{"compound": "HfTiNbPt", "space_group": "P4mm", "method": "r2SCAN", "bulk elastic modulus [GPa]": 166}
{"compound": "LiCd₂MoF₈", "space_group": "Cmmm", "method": "r2SCAN+U", "formation energy relative to the convex hull [meV per atom]": 38, "ρ_calc [g/cm^3]": 4.81}
{"compound": "K₂CuZnF₆", "space_group": "P4/mmm", "method": "r2SCAN", "dNN(Cu–F) [Å]": 1.97, "dNN(Zn–F) [Å]": 2.02, "dNN(K–F) [Å]": 2.82}
{"compound": "C13H8Cl2O", "space_group": "C2/c", "method": "r2SCAN+rVV10", "density-of-states mass of conduction electrons [m₀]": 4.5, "effective density of states for electrons at T = 300 K [cm^-3]": 2.4e+20, "CB1–CB2 separation [eV]": 0.35, "hole eff. mass [m₀]": 14, "hole density-of-states effective mass [m₀]": 9.4, "effective density of states at the valence band edge at 300 K [cm^-3]": 7.2e+20}
{"compound": "Fe3CoPd4", "space_group": "C2/m", "method": "r2SCAN", "dNN(Fe–Pd) [Å]": 2.65, "dNN(Fe–Co) [Å]": 2.66}
{"compound": "BiMgGa₂O₆", "space_group": "C2/c", "method": "r2SCAN", "formation energy relative to the convex hull [meV per atom]": 118, "cohesion energy [eV atom⁻¹]": 4.56, "ρ_calc [g/cm^3]": 6.23, "heat of formation with spin-orbit effects included [eV atom⁻¹]": -1.840}
{"compound": "RbAuH₄", "space_group": "C2/c", "method": "r2SCAN", "elastic constant C11 [GPa]": 22.0, "elastic constant C12 [GPa]": 7.7, "elastic constant C13 [GPa]": 10.4, "elastic constant C22 [GPa]": 18.8, "elastic constant C23 [GPa]": 8.6, "elastic constant C33 [GPa]": 11.9}
{"compound": "FeNiPt", "space_group": "Amm2", "method": "r2SCAN", "plasma frequency ωp [eV]": 5.73, "rms Fermi velocity ⟨v_F²⟩^(1/2) [×10⁵ m/s]": 5.39, "resistivity–mean free path product (ρλ) [×10⁻¹⁶ Ω m²]": 10.6, "lowest Drude plasma frequency [eV]": 5.53, "ħω_p (max) [eV]": 5.89, "best-axis ρλ [×10⁻¹⁶ Ω m²]": 8.89}
{"compound": "Cs₂Bi₂SnS₆", "space_group": "C2/m", "method": "r2SCAN+rVV10", "effective mass of holes in the b direction [m₀]": 0.49, "hole effective mass at 4 degrees from the crystallographic a direction [m₀]": 0.74, "hole effective mass mh* at 4° from the (001) normal [m₀]": 8.0}
{"compound": "Rh5IrGa6", "space_group": "Immm", "method": "r2SCAN", "electronic density of states N(EF) with SO coupling [per eV per atom]": 0.36}
{"compound": "SrGa₂Sn₄", "space_group": "Cmmm", "method": "r2SCAN", "formation energy [eV atom⁻¹]": -0.14}
{"compound": "TiPd₄Au₅", "space_group": "P-1", "method": "r2SCAN", "dNN(Ti–Pd) [Å]": 2.70, "dNN(Pd–Au) [Å]": 2.78, "shortest Au–Au bond length [Å]": 2.79}